First-principles data

OH-terminated amorphous SiO2 (4.1 OH nm⁻²), band of the umbrella of CH3 bonded to N (mixed with the antisymmetric deformation of CH3 bonded to N; 4 modes per cell) at the reacting site before the step O-H* + O-Hf(NEtMe)3* → (O)2Hf(NEtMe)2* + HNEtMe (earlier: Hf(NEtMe)4 binds at O-H and loses NEtMe as HNEtMe), 1.5 nm² per periodic cell | DFT-PBEsol (remark: such values missed their lab check in r2SCAN+rVV10; one small patch, and a learned potential made the glass) | intensity-weighted mean harmonic frequency: 1382 cm^-1
bare (0001) face of ruthenium, reaction HfCp(NMe2)3 → Hf(C5H5)(NMe2)2* + NMe2* (HfCp(NMe2)3 = (cyclopentadienyl)tris(dimethylamido)hafnium) at a full inhibitor layer of 1-hexyne (bound by BuCCH → C6H9* + ½ H2; 6.3 per nm²), less one molecule per cell,, at a gas pressure of 10 Pa, in a 1.57 nm² simulation cell | transition-state theory on rev-vdW-DF2//r2SCAN+rVV10 (remark: not checked against measurements; a structure isn't fully relaxed; a surface atom is drawn up, over an unknown barrier; from a constrained structure, not a true saddle; with estimated vibrations) | log10 k_fwd (k_fwd in s⁻¹, adsorbed reactant) at 250 °C: -59.3
amorphous InGaZnO_x (In/Ga/Zn molar ratio 2/3/1), Zn atom (neighbours O at 1.94, 1.97, 1.97 and 2.03 Å; nearest metal Zn at 2.74 Å; 4.12 Å from the defect) at an O vacancy (charge +1; the missing O was bonded to 1 In and 2 Ga; nearest metals Ga at 1.8 Å, In at 2.3 Å, Ga at 2.6 Å, Ga at 3.4 Å and Ga at 3.8 Å) | DFT-r2SCAN (remark: not checked against measurements; a learned potential made the glass; the isotropic part lacks core polarization; this form is never the stable one in HSE06) | zinc-67 isotropic hyperfine constant: 30.3 MHz | principal value of A(⁶⁷Zn) with the smallest magnitude: 29.4 MHz | ⁶⁷Zn hyperfine principal value (intermediate in magnitude): 29.5 MHz | ⁶⁷Zn hyperfine principal value (largest in magnitude): 32.1 MHz
gas-phase reaction Ru(cod)(CO)3 → Ru(CO)3 + cod, cod: 1,5-cyclooctadiene | ωB97M-V//PBE0-D3(BJ) (remark: not checked against measurements) | 298 K enthalpy of reaction: 243.1 kJ/mol
dissociative ionization of gaseous SiHFCl into SiHCl + F⁺ + 2 e⁻ by electron impact | CCSD(T)//ωB97X-D3(BJ) (remark: not checked against measurements) | thermochemical reaction threshold ΔE(0 K): 22.43 eV
amorphous SiBCN containing 8 atomic percent hydrogen (modeled as Si28B24N54C8H10), reaction Si-C + HBr → Si-Br + H-C of one molecule with one Si-C bond, one representative site, d(Si–C) = 1.96 Å, attacked Si bound to 3 N + 1 C, leaving C to 1 B + 3 Si, ∠Si–C–X = 80°, 108°, 134° | r2SCAN+rVV10 (remark: this method missed its lab check on reaction energies; the glass is a bond-switching model; other bonds change too; this glass's gap and easiest reactions may be those of defects; the molecule splits at another bond first) | ΔE_rxn (vs. free molecule + empty glass, negative = favourable): -1.63 eV
substitutional nitrogen impurity (N_O) in low-density (5.24 g cm⁻³) amorphous InGaZnO4, q = 0, d(N–Zn) = 1.96 Å, d(N–In) = 2.08, 2.11 Å | DFT-r2SCAN (remark: a learned potential made the glass) | net Bader charge of that nitrogen atom: -1.07 e
Cl-terminated Si(110), reaction H2(g) + Cl* → H* + HCl(g) (exchange with a surface group; the two bonds swap partners) at a surface Si atom, in-plane supercell area 1.25 nm² | rev-vdW-DF2//r2SCAN+rVV10 (remark: not checked against measurements; includes the strain of a crowded layer) | E_ads of the unreacted molecule (negative = bound): -0.04 eV | net reaction energy including product desorption, from separated reactants to separated products: 0.30 eV | reaction energy from separated reactants to adsorbed products, before desorption: 0.09 eV | E_des of the gaseous product: 0.21 eV
theta-Al2O3, F–vacancy defect pair (F_O–Va_O), minimum-energy geometry along the jump path | DFT-HSE06 (remark: not checked against measurements) | min eig(Pij), elastic dipole tensor, q = +1, EF − E_VBM = 0 (positive for expansion): -4.4 eV | median eigenvalue of Pij for q = +1 and EF = Ev (positive = lattice expansion): -0.8 eV | largest elastic dipole eigenvalue at charge +1, Fermi energy at the valence-band maximum (positive if the lattice expands): 2.4 eV
an isolated pair of neutral Cu and In atoms, lowest electronic state found, spin-unrestricted | scalar-relativistic Hartree-Fock (remark: unlike r2SCAN's) | net unpaired electron count at an internuclear distance of 1.6 Å: 2 | net unpaired electron count at an internuclear distance of 1.8 Å: 2 | net unpaired electron count at an internuclear distance of 2 Å: 2
single Cu adatom at an Si-substituted close-packed step of Cu(100), with every second edge atom replaced by Si | r2SCAN+rVV10 (remark: the added element's arrangement is assumed) | step attachment energy at the ascending step edge, relative to the terrace (negative if bound to the step): -0.373 eV
fifth transition state in the aqueous cleavage of the Si-N bond of Si(NH2)2F-NHSiH3 (a cluster model of silicon nitride) by F⁻, 6 further explicit waters, etchant at 1 mol/L, associative path; at this point: Si-F forms and H transfer | B3LYP-D4/C-PCM | r(Si–N_leaving): 1.740 angstrom | imaginary frequency (absolute value): 56 cm^-1 | silicon–fluorine separation along the forming bond: 2.603 angstrom | entering group–reaction centre–leaving group angle: 172 °
amorphous InGaZnO_x (In/Ga/Zn molar ratio 1/1/2), O atom (neighbours Ga at 1.86 Å (which has 4 O), Zn at 2.09 Å (3 O), In at 2.12 Å (6 O), Zn at 2.13 Å (4 O); 3.5 Å from the defect) at an O vacancy (charge 0; the missing O was bonded to 3 In and 1 Zn; nearest metals In at 1.8 Å, Zn at 1.8 Å, In at 2.2 Å, In at 2.9 Å and Zn at 3.7 Å), broadened by 1 eV, energy scale aligned to the experimental peak of ZnO | LAK with a full core hole on r2SCAN geometries (remark: such values missed their lab check; a learned potential made the glass) | rising-edge energy at 0.25 Mb in the O K-edge absorption spectrum: 532.60 eV | center of gravity of the O K-edge absorption from 528 to 548 eV: 538.32 eV | photon energy of the 1st of 2 absorption maxima at the oxygen K edge: 534.4 eV | E_peak (O K-edge XAS, 2nd of 2 peaks): 536.1 eV
SiClF(a) → SiCl(a) + F(a) on NiSi(111)-Ni/Si | optB88-vdW//rev-vdW-DF2 (remark: the same calculation in rev-vdW-DF2 missed its lab check; the surface itself rearranges) | activation energy (Ea) relative to the adsorbed reactant state: 0.52 eV
dissociation of adsorbed N2H4 into adsorbed NH2NH and H on Mo(111) | harmonic transition-state theory on optB88-vdW//rev-vdW-DF2 (remark: the same calculation in rev-vdW-DF2 missed its lab check on barriers) | log10 kf(200 °C) in s⁻¹: 9.2 | log10 kf(300 °C) in s⁻¹: 9.9 | log10 kf(400 °C) in s⁻¹: 10.3 | log10 kb (s⁻¹ per site, unit coverages) at 300 °C: -1.6 | base-10 logarithm of the reactive sticking coefficient at 300 °C: 0.0
isolated Mo adatom on Co(0001) with 25% Pd in the top layer | transition-state theory on r2SCAN+rVV10 with RPBE's prefactor (remark: not checked against measurements; functionals disagree on its spin; the added element's arrangement is assumed) | adatom hop rate per path along the easy diffusion direction at 25 °C: 3200 s⁻¹ | adatom hop rate per path along the easy diffusion direction at 100 °C: 250000 s⁻¹ | adatom hop rate per path along the easy diffusion direction at 250 °C: 3.6e+07 s⁻¹ | adatom hop rate per path along the easy diffusion direction at 400 °C: 5.6e+08 s⁻¹
monoclinic P21/c HfO2 with 12.5% cation-site Eu doping and 3.12% of O sites vacant for charge compensation, stress-free, Hf28Eu4O62 SQS supercell, one configuration | DFT (LDA) (remark: not checked against measurements) | shortest cell edge in the pseudocubic setting: 5.108 angstrom | median of the three pseudocubic lattice parameters: 5.170 angstrom | long-axis lattice parameter of the pseudocubic cell: 5.255 angstrom
amorphous InGaZnO_x (In/Ga/Zn molar ratio 1/3/6), H atom (neighbours Zn at 1.79 Å (which has 3 O), In at 1.92 Å (4 O); nearest O at 2.84 and 2.86 Å) at an O vacancy holding one H (charge +1; as H on metal; the missing O was bonded to 1 In and 2 Zn; nearest metals Zn at 1.9 Å, In at 2.1 Å, Zn at 2.4 Å, Zn at 3.0 Å and Zn at 3.0 Å) | LAK on r2SCAN geometries (remark: such values missed their lab check, which had only other elements; a learned potential made the glass) | ²H NMR quadrupolar coupling parameter C_Q: 0.035 MHz | quadrupolar asymmetry: 0.75
N on O's site in amorphous Ga-Zn oxide (Ga:Zn = 5:1), at an O site originally bonded to Ga at 1.81 Å, Ga at 1.84 Å, Zn at 2.08 Å | HSE06 (relaxed in HSE06) (remark: a learned potential made the glass; not checked against measurements, and a related check on crystals missed; one site in one model) | reaction energy for filling the oxygen vacancy with ½N2 (charge state 0 → -1, Fermi level at the CBM, negative if favorable): -0.33 eV | reaction energy for filling the oxygen vacancy with ½N2 (charge state +2 → -1, Fermi level at the CBM, negative if favorable): -1.75 eV
Ge(100)-(2×1):H with one H per dimer atom, reaction Ge-H* + SiH3Cl → Ge-SiH2Cl* + H2, in-plane cell area 1.28 nm² | HSE06-D3(BJ)//r2SCAN+rVV10 (remark: not checked against measurements) | ΔEr for forming the adsorbed products from the non-interacting reactants: -0.58 eV | net reaction energy with reactants and products at infinite separation: -0.50 eV | product desorption energy: 0.08 eV
isolated neutral Ar–Tl diatomic system, most stable electronic state found, E = 0 for the dissociated atoms | scalar-relativistic MP2 (remark: not checked against measurements; lacks spin-orbit coupling, which matters here) | interaction energy at a separation of 2.8 Å: 0.214 eV | interaction energy at a separation of 3 Å: 0.063 eV | interaction energy at a separation of 3.25 Å: -0.015 eV
adsorbed CH3N(C)CHCH2N(CH2)CH2 on Al/Co-terminated CoAl(110) | rev-vdW-DF2 | minimum adsorbate–surface C–Co distance: 1.78 angstrom | minimum adsorbate–surface C–Al distance: 2.40 angstrom | minimum adsorbate–surface N–Al distance: 1.96 angstrom | longest C-N bond length in the adsorbate: 1.50 angstrom | length of the C–C bond in the adsorbed state: 1.53 angstrom
gaseous Mn(CO), name: carbonylmanganese | binary-encounter-Bethe (BEB) theory on Hartree-Fock orbitals with an ωB97M-V threshold (remark: not checked against measurements; Hartree-Fock's electronic state may differ from DFT's) | maximum of the total ionization cross section σ_ion(E) for electron collisions: 6.83 Å² | electron energy E_max at peak ionization cross section: 64 eV
gaseous BCl3(NMe3), name: trichloro(trimethylamine)boron | binary-encounter-Bethe (BEB) theory on Hartree-Fock orbitals with an ωB97M-V threshold (remark: not checked against measurements) | Maxwellian electron-impact ionization rate coefficient at Te = 2 eV: 3.5e-16 m³/s | Maxwellian electron-impact ionization rate coefficient at Te = 3 eV: 3.3e-15 m³/s | Maxwellian electron-impact ionization rate coefficient at Te = 5 eV: 2.4e-14 m³/s | Maxwellian electron-impact ionization rate coefficient at Te = 10 eV: 1.4e-13 m³/s
amorphous SiOCN containing 11 atomic percent hydrogen (modeled as Si40O40N18C10H14), one NO molecule | r2SCAN+rVV10 (remark: not checked against measurements; the glass is a bond-switching model; the search can miss sites where the gas takes an electron or reacts; in some cells the top is approximate, as no saddle converged, or the gas only turns or shifts at the saddle) | 5-cell median of the bottleneck energy on the easiest permeation path through the glass, relative to the permeant in vacuum: 0.38 eV | ZPE-corrected permeation barrier (highest point on the lowest-barrier path through the glass, relative to the free gas, median of 5 cells): 0.43 eV | median Ea for diffusion (highest transition state on the easiest route through the glass vs. the most stable site, n = 5 cells): 0.76 eV | zero-point-corrected migration barrier (maximum along the most favorable pathway through the glass, referenced to the deepest site, median of 5 simulation cells): 0.78 eV
an isolated pair of neutral Ni and Te atoms, lowest electronic state found, head-on collision, by centre-of-mass energy | scalar-relativistic Hartree-Fock (remark: not checked against measurements) | internuclear separation at closest approach for E = 1 eV: 2.086 angstrom | internuclear separation at closest approach for E = 3 eV: 1.919 angstrom | internuclear separation at closest approach for E = 10 eV: 1.653 angstrom | internuclear separation at closest approach for E = 30 eV: 1.392 angstrom | internuclear separation at closest approach for E = 100 eV: 1.106 angstrom | internuclear separation at closest approach for E = 300 eV: 0.872 angstrom
TaSi2 in P6222, Zn_i migration | PBEsol on r2SCAN geometries (remark: not checked against measurements) | migration energy along [100]: 0.80 eV | 3D migration barrier: 1.49 eV | highest saddle-point energy along the Zn diffusion path relative to bulk Zn: 4.74 eV
gaseous AuMe(CO)⁺, doublet, cation of: carbonyl(methyl)gold | ωB97X-D3(BJ) | minimum Au–C distance between central atom and ligand: 2.041 angstrom | longest center-to-ligand Au–C distance: 2.142 angstrom | carbon–gold–carbon angle: 180 °
reaction NiCp(NO)* → Ni(Cp)* + NO* on Al/Ni-terminated NiAl(110) | r2SCAN+rVV10//rev-vdW-DF2 (remark: the same calculation in rev-vdW-DF2 missed its lab check) | activation energy (Ea) relative to the adsorbed reactant state: 0.63 eV | apparent activation energy relative to the gas-phase reactant: -1.87 eV
amorphous Si3N4 with 4.3 NH2 and 4.3 NH per nm², reaction NH2* + EtOH → OEt* + NH3 (EtOH = ethanol), 1.16 nm² cell, gas at 10 Pa | transition-state theory on rev-vdW-DF2//r2SCAN+rVV10 (remark: this method missed its lab check on sticking probabilities; its edge-sharing tetrahedra may be unusually reactive; one patch of a glass that a learned potential made; the slab has a lower form; with estimated vibrations) | log10 k_fwd (k_fwd in s⁻¹, adsorbed reactant) at 250 °C: -3.6
the gas-phase dissociative ionization e⁻ + AuBr → Au⁺ + Br + 2 e⁻ | B2GP-PLYP-D3(BJ)//ωB97X-D3(BJ) (remark: not checked against measurements) | thermochemical reaction threshold ΔE(0 K): 11.79 eV
wurtzite ZnO with uncompensated vacancies on 4.17% of the O sites, stress-free, Zn48O46 cell | r2SCAN+rVV10 (remark: not checked against measurements) | unit-cell edge length a: 3.206 angstrom | c lattice parameter: 5.151 angstrom